First-principles data

* CsGeSe2(010) surface (C2/m, no. 12): r²SCAN+rVV10 surface energy 0.30 J/m²
* Si26C27P (F-43m, no. 216): r2SCAN meta-GGA bulk modulus 229 GPa
* Li2Y2MgHfZr3N8 (P3m1, no. 156), spin-orbit: if heavy: the Boltzmann equation for a metal (on r²SCAN's electron-phonon coupling, with PBEsol's spin-orbit correction) phonon-limited resistivity at 300 K in r2SCAN, with any correction for spin-orbit coupling 34.37 μΩ cm, phonon-limited resistivity at 300 K along the best direction 22.94 μΩ cm, ratio of the highest to the lowest resistivity by direction 469.54, mean free path of electrons at 300 K in r2SCAN, with any correction for spin-orbit coupling 7.9 nm, Drude lifetime of the electrons at 300 K in r2SCAN, with any correction for spin-orbit coupling 10.8 fs, resistivity at 300 K of a square wire 8 nm wide in r2SCAN, with any correction for spin-orbit coupling 35.9 μΩ cm
* cesium manganese oxide (Cs6MnO4) (P63mc, no. 186): r²SCAN+U density 5.26 g/cm³, energy above competing phases 68 meV/atom
* zirconium titanium oxide (ZrTi3O8) (I-42d, no. 122), gap: G0W0: G0W0@r²SCAN theoretical least direct gap by G0W0, before the exciton 4.16 eV
* KCaBrCl4 (Pna21, no. 33): HSEsol volume 32.0 Å³ per atom
* dimorphite (tetraarsenic trisulfide), temperature: 600, bands: hse06, doping: 21: Boltzmann transport at a constant relaxation time (r²SCAN's bands fitted to HSE06's, with spin-orbit coupling) Seebeck coefficient with 10²¹ electrons per cm³ at 600 K from the bands alone -112 μV/K, conductivity mass with 10²¹ electrons per cm³ at 600 K 1.94 mₑ, complexity factor with 10²¹ electrons per cm³ at 600 K 1.1, peak power factor with electrons at 600 K for 10 fs 20.8 μW/(cm K²), peak power factor with electrons at 600 K for 10 fs along the best axis 46.7 μW/(cm K²), ratio of the best axis's peak power factor with electrons at 600 K to the worst axis's at that doping 7.2
* barium tantalum niobium oxide (Ba2Ta5Nb10O32) (P1, no. 1): r2SCAN meta-GGA shear modulus 73 GPa, Young's modulus 186 GPa
* lutetium palladium silicide (Lu2PdSi3) (Cmmm, no. 65): a learned potential, on a structure that the potential relaxed and DFT didn't volume by a learned potential, on a structure that it relaxed and DFT didn't 18.11 Å³ per atom, formation energy by a learned potential, on a structure that it relaxed and DFT didn't -0.716 eV per atom, energy above rivals by a learned potential, on a structure that it relaxed and DFT didn't 137 meV per atom
* barium tin germanide (BaSnGe) (P21/c, no. 14): HSE06 hybrid DFT theoretical band gap 0.52 eV
* Hf4Zr6Rh9AuPb2Bi8 (P-4): r2SCAN meta-GGA density 11.25 g/cm³, energy above competing phases 27 meV/atom, cohesive energy 5.26 eV/atom
* SnP (I4mm): r2SCAN meta-GGA volume 22.4 Å³ per atom
* AgCuCdSiSe4(102) surface (I-4, no. 82): r2SCAN meta-GGA surface energy 0.40 J/m²
* MgCu2-type PrOs2(111) surface: r2SCAN meta-GGA work function 2.45 eV
* stannite-type CZSiS, temperature: 600, bands: hse06, doping: 21: Boltzmann transport at a constant relaxation time (r²SCAN's bands fitted to HSE06's, with spin-orbit coupling) peak power factor with holes at 600 K for 10 fs 49.1 μW/(cm K²), peak power factor with holes at 600 K for 10 fs along the best axis 60.8 μW/(cm K²), ratio of the best axis's peak power factor with holes at 600 K to the worst axis's at that doping 2.2
* Sc2Ti5Ge2N10 (P-3m1, no. 164): r²SCAN+rVV10 bulk modulus 164 GPa